DFT results

Compound	Space group	Theory	Remark	Formation energy [eV per atom]	experiment
Pt2Br5ClI2	Cm	PET-OMAD-S+D3(BJ) (machine-learned potential)	-	-0.53	-
IrPO4	I41md, no. 109	WC	doubtful: it includes the strain energy of another functional's geometry	-1.20	-
Ni3Zn3Ge	R-3m, no. 166	PET-OMat-S (machine-learned potential)	-	-0.20	-
Nb4AsP3	C2, no. 5	r2SCAN	-	-1.02	-
TaVB4	Immm, no. 71	PET-OMat-S (machine-learned potential)	-	-0.68	-
BaNbP2O8	C2/m	HSE06	-	-2.66	-
In2Al5Sb7	R3m, no. 160	LDA	doubtful: it includes the strain energy of another functional's geometry	-0.11	-
ScPS2Se2	C2	PBEsol	-	-0.77	-
LaSiAl	P63/mmc	optPBE-vdW	-	-0.68	-
Sc3HfAl2Rh6	Immm, no. 71	SevenNet-l3i5 (machine-learned potential)	-	-1.06	-
Sr2AsI	R-3m, no. 166	r2SCAN	-	-1.77	-
Ga2AlP2N	I-4m2	LDA	doubtful: it includes the strain energy of another functional's geometry	-0.45	-
Hf2TiSeS5	P1, no. 1	PET-MAD-S 1.6 (machine-learned potential)	doubtful: it includes the strain energy of another functional's geometry	-1.68	-
AgAl7	P4/mmm, no. 123	PET-OMat-S (machine-learned potential)	-	0.01	-
Pd2P	Fm-3m, no. 225	LDA	-	-0.46	-
MgH4O2Br2	C2/m, no. 12	SevenNet-l3i5 (machine-learned potential)	-	-1.25	-
copper germanium telluride	Imm2, no. 44	r2SCAN	-	-0.12	Cu2GeTe3 (phase not stated): formation enthalpy = -92 kJ/mol (298 K, EMF)
PbSn4SeTe4	I4/mmm	LDA	doubtful: it includes the strain energy of another functional's geometry	-0.30	-
ScTeSe	Cm, no. 8	PBEsol	-	-1.19	-
GePbSi2C3Sn	Cm, no. 8	LDA	-	0.63	-
NbMoSi4	P4/mmm, no. 123	r2SCAN	-	-0.44	-
Pd6In3Hf2Ga	Cmmm, no. 65	PBEsol	-	-0.64	-
BaRh2GeP	I4mm	PBEsol	-	-0.93	-
Sn6S5Te	C2/m, no. 12	SevenNet-0 (machine-learned potential)	-	-0.38	-